Calculated properties

| Crystal | Space group | System | Theory | Result |
|---|---|---|---|---|
| cubic LaAu4Ag | F-43m, No. 216 | - | r²SCAN | electronic density of states near the Fermi level (within about 0.2 eV) 0.540 states/eV per atom; Voigt–Reuss–Hill shear modulus 18.76 GPa; E_VRH 53.39 GPa; elastic constant C11 142.2 GPa; elastic constant C12 101.5 GPa; elastic constant C44 17.78 GPa |
| tetragonal CaAuGa6 | P4/mmm, No. 123 | at 20 gigapascals | r²SCAN+D3(BJ) | electronic density of states near the Fermi level (within about 0.2 eV) 0.120 states/eV per atom |
| Co3N | P6322 | -1.5% biaxial strain in the (11-20) plane, other dimensions held | GGA-PBEsol | electronic density of states near the Fermi level (within about 0.2 eV) 1.198 states/eV per atom; spin polarization around the Fermi energy -37.04 %; largest on-site spin moment 0.773 μ_B; ΔE vs. the undeformed cell 7.711 meV/atom; average in-plane stress (σ_xx + σ_yy)/2 (tensile > 0) -9.368 GPa |
| TiTaCo3Cu | R3m | - | r²SCAN+rVV10 | electronic density of states near the Fermi level (within about 0.2 eV) 1.121 states/eV per atom |
| cubic VPd3 | Pm-3m, No. 221 | +1.5% strain applied along the [001] axis | TPSS | electronic density of states near the Fermi level (within about 0.2 eV) 1.087 states/eV per atom; spin polarization around the Fermi energy 85.34 %; largest on-site spin moment 1.374 μ_B; ΔE vs. the undeformed cell 1.477 meV/atom; longitudinal stress in uniaxial tension (+) or compression (−) 2.109 GPa |
| trigonal W2C | P-31m, No. 162 | +1.6% strain applied along the [0001] axis | r²SCAN | electronic density of states near the Fermi level (within about 0.2 eV) 0.564 states/eV per atom; ΔE vs. the undeformed cell 3.357 meV/atom; longitudinal stress in uniaxial tension (+) or compression (−) 5.424 GPa |
| tetragonal Zr2CrAg | P4/mmm, No. 123 | at the lattice parameters of Zr2MoAg | LAK | electronic density of states near the Fermi level (within about 0.2 eV) 0.957 states/eV per atom; avg. Fermi velocity v_F 3.144 10⁵ m/s |
| Ni5AgSn2 | R3m | at 2 GPa | LAK | electronic density of states near the Fermi level (within about 0.2 eV) 0.639 states/eV per atom |